Calculated properties

Compound; Space group; Case; Functional; Remark; Result
4H-carborundum; -; substitutional N impurity at the C site paired with a substitutional S impurity at the C site (NC–SC), 4H polytype, charge 0, spin 1/2, on the hexagonal site of C and the quasi-cubic site of C, about Cs symmetry, nucleus: Si with 4 C at 1.88 to 1.90 Å, 2.75 Å from the atom with the most spin; PBEsol on HSE06 geometries; probably depends on the cell's size; spin-up minus spin-down electron count in the atom's Voronoi cell 0.050 electrons
baddeleyite-type hafnium(IV) oxide; -; substitutional Ca impurity at the Hf site paired with a substitutional W impurity at the Hf site (CaHf–WHf), charge +1, spin 1/2, about C1 symmetry, nucleus: W with 7 O at 1.81 to 2.30 Å, part of the defect, 3.76 Å from the atom with the most spin; HSE06; this charge is never the stable one; "spin-up minus spin-down electron count in the atom's Voronoi cell -0.001 electrons; N_d↑ − N_d↓ in the atom's PAW sphere -0.001 electrons"
rock salt magnesium monoxide; -; substitutional Fe impurity at the Mg site (FeMg), charge +1, spin 5/2, about Oh symmetry, nucleus: Fe with 6 O at 2.05 Å, part of the defect and with the most spin; HSE06; -; "spin-up minus spin-down electron count in the atom's Voronoi cell 4.268 electrons; local s-channel spin population (PAW-sphere projection) 0.011 electrons; local p-channel spin population (PAW-sphere projection) 0.015 electrons; N_d↑ − N_d↓ in the atom's PAW sphere 4.206 electrons"
ordered Hf0.5Zr0.5O2; Pc, No. 7; substitutional W impurity at the Hf site paired with H at an interstitial site (W_Hf–H_i), polar orthorhombic phase, Hf and Zr in alternate (001) planes, charge +1, spin 1, about C1 symmetry, nucleus: Hf with 7 O at 2.04 to 2.26 Å, 3.48 Å from the atom with the most spin; HSE06; -; "spin-up minus spin-down electron count in the atom's Voronoi cell 0.004 electrons; N_d↑ − N_d↓ in the atom's PAW sphere 0.003 electrons"